Simulation summary

With harmonic transition-state theory on RPBE//rev-vdW-DF2, we obtain for WO2F2(a) → WOF2(a) + O(a) on the W(110) facet a base-10 logarithm of the forward reaction rate constant in s⁻¹ at 200 °C of 11.3, a base-10 logarithm of the forward reaction rate constant in s⁻¹ at 300 °C of 11.5, a base-10 logarithm of the forward reaction rate constant in s⁻¹ at 400 °C of 11.7, a 300 °C reverse rate constant per site at unit coverages, log10(k/s⁻¹) of 5.8 and a log₁₀ of the surface reaction probability per collision from the gas phase at 300 °C of 0.0.
With transition-state theory on optB88-vdW//r2SCAN+rVV10, we obtain for the reaction O-[C3H9Si]* + MoCl5 → O-MoCl4* + [C3H9Si]Cl at a full inhibitor layer of (dimethylamino)trimethylsilane (bound by SiMe3(NMe2) + H* → SiC3H9* + C2H7N; 2.7 per nm²) on OH-terminated a-WO3 (4.1 OH/nm²) as a model for tungsten native oxide (1.46 nm² supercell, gas pressure 10 Pa) (remark: not checked against measurements; a surface atom is drawn up, over an unknown barrier; an unconfirmed saddle; one patch of a glass that a learned potential made; with estimated vibrations) a log10(net TOF / s⁻¹) at 250 °C, without competing reactions of -17.9, a log10(net TOF / s⁻¹) at 400 °C, without competing reactions of -14.3 and a log10(net TOF / s⁻¹) at 550 °C, without competing reactions of -11.9.
Calculations on dissociative electron attachment to gas-phase CrO2(OH)2 yielding O⁻ and CrO(OH)2 with PBE0-D3(BJ)//ωB97X-D3(BJ) (remark: not checked against measurements; the double hybrid and the other functionals disagree) yield a thermochemical reaction threshold ΔE(0 K) of 2.64 eV.
With r2SCAN + T-matrix and Boltzmann transport, we obtain for H substituting for O (H(O)) in monoclinic HfO2 [P21/c] (threefold O site, charge -1, H relaxed off the site, no free-carrier scattering, 1e20 defects/cm³, 300 K, relaxation-time approximation) (remark: this method missed its lab check on dopants that give free carriers; the defect's scattering is probably a little low; the change in the bonds probably reaches beyond the atoms calculated; the host's anharmonic force constants fit less well than usual) a phonon frequency at 50% cumulative lattice thermal conductivity of 2.2 THz and a phonon mean free path at 50% cumulative thermal conductivity of 29 nm.
With HSE06, we obtain for a Li–F defect pair (Li(Ga)–F(i)) in wurtzite GaN [P63mc] (minimum-energy configuration at every charge state) (remark: the pair may not be bound; not checked against measurements) an ε(3-/2-) − Ev of 2.38 eV, a pressure coefficient of the (-2/-3) transition level relative to the valence band maximum of 9 meV/GPa and a pressure coefficient of EC − ε(-2/-3) of 29 meV/GPa.
With r2SCAN + spin-orbit coupling + Boltzmann transport with a constant mean free path, we obtain for the niobium nickel phosphide NbNiP [Pnma] (r2SCAN cell and atomic positions, with c > a > b) (remark: the same calculation in r2SCAN missed its lab check; the mean Hall coefficient's sign depends on the scattering that is assumed) a low-field ordinary Hall constant at 295 K for a field applied along the a direction (positive if hole-like) of 16.6 ×10⁻¹⁰ m³/C, an ordinary RH at 295 K (H ∥ b, low-field limit, negative if electron-like) of 15.0 ×10⁻¹⁰ m³/C, a low-field ordinary Hall coeff. (295 K, B ∥ c, n-type negative) of -25.5 ×10⁻¹⁰ m³/C and a directionally averaged low-field Hall coefficient R0 at T = 295 K of 2.02 ×10⁻¹⁰ m³/C.
With HSE06, we obtain for Sb substituting for Zn (Sb(Zn)) in zinc-blende SeZn (remark: the host's gap may be too narrow) an ε(+/2+) − Ev of 0.38 eV, an Ec − ε(+/2+) of 2.04 eV, an ε(0/+) − Ev of 1.85 eV and an Ec − ε(0/+) of 0.57 eV.
Calculations on antipolar orthorhombic (Pbca) ZrO2 doped with 3.12 cat.% Ba, charge-compensated by oxygen vacancies on 1.56% of the O sites (epitaxial constraint: polar phase (111), biaxial strain +2%, orientation of lowest energy for this phase, 1 SQS, Zr31BaO63) with PBEsol (remark: not checked against measurements) yield a computed electronic band gap (counting any defect levels) of 3.60 eV.
With harmonic transition-state theory on RPBE//rev-vdW-DF2, we obtain for the dissociation step *Co(CH2CHCH2)(CO)3 → *Co(CH2CHCH2)(CO)2 + *CO on the (100) facet of CoSi terminated by both Co and Si a base-10 logarithm of the forward reaction rate constant in s⁻¹ at 200 °C of 13.0, a base-10 logarithm of the forward reaction rate constant in s⁻¹ at 300 °C of 13.1, a base-10 logarithm of the forward reaction rate constant in s⁻¹ at 400 °C of 13.1, a 300 °C reverse rate constant per site at unit coverages, log10(k/s⁻¹) of -6.5 and a log₁₀ of the surface reaction probability per collision from the gas phase at 300 °C of -5.4.
Calculations on the intermediate in the aqueous cleavage of the Si-N bond of Si(OH)3-N(CH3)2 (a cluster model of SiCN) by water (3 further explicit waters, in pure water, associative path; at this point: adduct) with B3LYP-D4/C-PCM yield a Si–N(leaving group) distance of 2.021 angstrom.
Calculations on Ti substituting for Zn (Ti(Zn)) in zinc telluride ZnTe [F-43m] with DD-RSH-CAM (remark: this method missed its lab check on levels) yield an emission FWHM at room temperature for electron capture in charge state +1 of 0.25 eV.
With r2SCAN+rVV10, we obtain for wurtzite Ga0.75Sc0.25N with Gd on 8.33% of the cation sites (stress-free, one quasi-random Ga32Sc12Gd4N48 cell) a CN_eff(N) of 3.8 and an average length of bonds to N of 1.998 angstrom.
Calculations on WC-type TeZr (r2SCAN-relaxed structure) with r2SCAN (remark: its Fermi surface is small, so slight doping could change this greatly) yield a resistivity–mean free path product for transport along a, constant-λ approximation of 177 ×10⁻¹⁶ Ω m², a (ρ₀λ)_c, constant mean free path of 127 ×10⁻¹⁶ Ω m² and a resistivity times electron mean free path (same λ for all states, from the directional mean of the conductivity) of 156 ×10⁻¹⁶ Ω m².
With r2SCAN, we obtain for a Ga atom (bonded to 4 O at 1.81 to 1.90 Å) in amorphous InGaZnO_x (In/Ga/Zn molar ratio 3/2/1) (pristine structure from quench run 2) (remark: such values missed their lab check; a learned potential made the glass) a nuclear quadrupole coupling constant C_Q of ⁷¹Ga of 17.6 MHz and an asymmetry ηQ of the quadrupole coupling tensor of 0.63.
Calculations on the reaction NbCp(CO)2* → NbCp(CO)* + CO* on Si-terminated NbSi2(10-12) with r2SCAN+rVV10//rev-vdW-DF2 (remark: the same calculation in rev-vdW-DF2 missed its lab check; the surface itself rearranges) yield an activation energy (Ea) relative to the adsorbed reactant state of 0.44 eV.
With HSE06 ΔSCF, we obtain for an O atom (bonded to 1 H at 0.97 Å, 2 Zn at 2.05 to 2.15 Å and 1 In at 2.30 Å; bonded to the added H; 5.2 Å into the amorphous InGaZnO4 from the interface) at interstitial H (charge +1; 6.0 Å into the amorphous InGaZnO4 from the interface) in a stack of non-crystalline SiO2 layer over a non-crystalline InGaZnO4 underlayer (remark: atoms' shifts narrowly missed their lab check; one small model of the interface) an O 1s binding energy shift relative to the average inside the defect-free amorphous InGaZnO4 of 1.54 eV.